Simulation summary

Si: silicon with 1 C, 1 O, 1 Si and 1 H added, structure 3dd2df by PBEsol -> relative energy (starting structure = 0) -3.38 eV